Calculated properties

According to LAK with a full core hole on r2SCAN geometries, an O atom (neighbours Ga at 1.85 Å (which has 4 O), Ga at 1.90 Å (4 O), Ga at 1.98 Å (5 O)) in a-InGaZnO4 model prepared by cooling at 270 K/ps (defect-free, quenched sample 6, 1 eV broadening, energy scale calibrated to ZnO's measured peak) (remark: not checked against measurements; a learned potential made the glass) has a maximum cross-section σ_max of the 1st of 4 O K-edge absorption peaks of 1.17 Mb, an O K-edge absorption cross section at the 2nd of 4 peaks of 1.10 Mb, a σ_abs at the 3rd of 4 O K-edge peaks of 0.81 Mb and a photoabsorption cross-section σ at O K-edge peak 4 of 4 of 0.37 Mb.
At the HSE06 hybrid DFT level, a nearest-neighbor Sc_Hf–N_O pair in ordered Hf0.5Zr0.5O2 (Pc, monoclinic) (polar orthorhombic phase, Hf and Zr in alternate (001) planes, charge +1, spin 1/2, on the O site with 2 Hf and 1 Zr at a mean 2.11 Å, about C1 symmetry, nucleus: Sc with 6 O at 2.00 to 2.27 Å and 1 N at 2.08 Å, part of the defect, 2.08 Å from the atom with the most spin) (remark: not checked against measurements) shows a ⁴⁵Sc quadrupolar coupling constant CQ of 24.3 MHz and an asymmetry parameter of the electric-field-gradient (EFG) tensor of 0.38.
According to binary-encounter-Bethe (BEB) theory on G0W0 levels//ωB97X-D3(BJ), gaseous RuI2 (name: ruthenium diiodide) (remark: not checked against measurements) has a total electron ionization cross section at 10 eV of 0.199 Å², a total electron ionization cross section at 12 eV of 2.14 Å², a total electron ionization cross section at 15 eV of 5.44 Å², a total electron ionization cross section at 20 eV of 9.58 Å², a total electron ionization cross section at 30 eV of 14.2 Å² and a total electron ionization cross section at 50 eV of 16.8 Å².
At the r2SCAN+rVV10//rev-vdW-DF2 level, Rh(hfac)(CO)2 adsorbed on Rh(111) precovered with 10.2 Si per nm² (1.57 nm² cell, hfac: hexafluoroacetylacetonate) (remark: the same calculation in rev-vdW-DF2 missed its lab check on clean surfaces; the surface itself rearranges; the slab's lower magnetic state isn't used; it binds differently on the clean surface) shows an adsorption energy difference from the bare surface (positive if weaker) of 0.43 eV.
At the DD-r2SCAN level, the point defect Co_Si in 3C-silicon carbide (net spin 1 μB at charge 0 and 2 μB at charge -1, in a metastable form at charge -1) shows a configuration-coordinate difference ΔQ between the q = 0 and q = -1 equilibrium geometries of 0.79 amu^½ Å and a max. atomic displacement, 0/-1 of 0.08 Å.
At the r2SCAN+rVV10 level, the band of the Hf-O stretch of O bonded to C and Hf (mixed with the O-C stretch of CH3 bonded to O; 2 modes per cell) at the reacting site before the step O-Hf(OMe)3* → O-HfH(OMe)2* + H2C=O (earlier: Hf(OMe)4 monomer binds at O-H and loses OMe as MeOH) on OH-terminated α-cristobalite SiO2(101) with 4.9 single Si-OH groups per nm² (1.6 nm² cell) (remark: not checked against measurements; less sure, as it couples to atoms that were held) shows a surface-normal component of the infrared intensity per cell of 32 km/mol.
According to RPBE//r2SCAN+rVV10, the removal of one surface atom as InBr3(g) on clean InP(110) surface after uptake of 16.3 Br atoms/nm² (1.47 nm² cell) (remark: not checked against measurements; a lower structure may exist; a rebuilt layer, which a real surface needn't reach; an upper bound) has a ΔE_removal at the most favorable site found, with any ligands drawn from the surface of -1.19 eV.
According to r2SCAN meta-GGA, Hf0.5Zr0.5O2:Be (Pca2₁, 3.12% cation-site substitution, 1.56% of O sites vacant for charge balance) (clamped to the polar phase's (001) plane at 0% biaxial strain, in its own lowest orientation, one quasi-random Zr16Hf15BeO63 cell) (remark: not checked against measurements) has a ΔE relative to the polar Pca2_1 film of 0.0 meV per formula unit.
According to rev-vdW-DF2, the band of the bend of CH bonded to two C and Co (mixed with the C-C stretch of CH bonded to two C and Co; the 4th highest in wavenumber of 6 such; 2 modes per cell) at the reacting site after the step CoCp(CO)2 → Co(C5H5)(CO)* + CO* on Ir(111) (clean) (1.0 nm² cell) (remark: not checked against measurements; the product may have lower forms) has a surface-normal component of the infrared intensity per cell of 0.4 km/mol.
At the r2SCAN+rVV10 level, the etch step (*N)2(*NH)SiF + HF(g) → (*N)(*NH)SiF2 + *NH (HF breaking the Si-N back bond (to *N), with a neighbouring group of the surface as the proton's relay) on amorphous Si3N4 functionalized with NH2 (4.3/nm²) and NH (4.3/nm²) (at the Si that starts bonded to F at 1.61, N at 1.70, N at 1.78 and N at 1.82 Å, whose 1.82 Å bond breaks, 1.16 nm² cell) (remark: its edge-sharing tetrahedra may be unusually reactive; one patch of a glass that a learned potential made; one site of one small amorphous model; the surface is metastable, as it has a lower form) shows a newly formed Si–F bond distance in the product state of 1.60 Å, a shorter of the two new N-H bond lengths in the product of 1.01 Å and a new N–H bond length in the final state, longer of the two of 1.01 Å.
At the rev-vdW-DF2 level, Co(Me-amd)2 adsorbed on Co/Si-terminated CoSi2(110) (Me-amd: N,N'-dimethylacetamidinate) (remark: this method missed its lab check on binding energies) shows a Gibbs adsorption energy within the harmonic approximation at 200 °C and 10 Pa of -1.46 eV, a Gibbs adsorption energy within the harmonic approximation at 300 °C and 10 Pa of -1.04 eV and a Gibbs adsorption energy within the harmonic approximation at 400 °C and 10 Pa of -0.62 eV.
At the HSE06 hybrid DFT level, V_O–H complex near the a-ZrO2/a-Al2O3 interface (5.2 Å into the amorphous Al2O3 from interface 1) (remark: one site in one model; shallow levels aren't counted; the passivant doesn't stay bonded at the defect; a nearby site is lower; a lower state of another sort isn't counted; includes a wider rearrangement of the stack; its depth differs with its charge) shows a lowest-formation-energy charge state with the Fermi level at the valence band edge of amorphous ZrO2 of 3 e and a stable charge state with the Fermi level at the conduction band minimum of a-ZrO2 of -1 e.
According to r2SCAN meta-GGA, interstitial O near the interface of nitrided SiO2 on Si(110) (1.9 Å into the Si from interface 1, bonded to 2 Si at charge 0) (remark: one site in one model; shallow levels aren't counted) has a most stable charge state over the full Si bandgap of 0.00 e.
According to r2SCAN+rVV10 on r2SCAN geometries, an extra Ni atom in densified amorphous SiO2 (charge +1, mean over cells) (remark: not checked against measurements; the glass is a bond-switching model) has a barrier for 10 Å migration out of its deepest site of 0.76 eV.
At the harmonic transition-state theory on r2SCAN+rVV10//rev-vdW-DF2 level, Si3H8* dissociation to SiH3SiH2SiH2* and H* on the Co/Si-terminated CoSi(100) surface at a preadsorbed CH2CHCH2 coverage of 3.4 nm⁻² (1.17 nm² cell) (remark: the same calculation in rev-vdW-DF2 missed its lab check on clean surfaces' barriers; the layer rearranges into a higher form than its reference, and a lower one may exist; the slab's lower magnetic state isn't used) shows a log₁₀ of the reaction probability per gas-surface collision at 300 °C, without blocking by the layer of 0.0.
According to HSE06 on r2SCAN geometries, an O atom (bonded to 1 Ga and 2 Zn; 3.39 Å from the defect) at interstitial H (charge -1; as H on metal; nearest metals Zn at 1.6 Å, Zn at 1.7 Å, Zn at 2.8 Å, Zn at 2.8 Å and Ga at 2.9 Å) in amorphous 1:3:6 indium-gallium-zinc oxide (remark: such values missed their lab check; a learned potential made the glass; usually not the lowest form at this charge; includes a lasting rearrangement of the glass) has an electric quadrupole coupling constant C_Q of the O-17 nucleus of 3.99 MHz.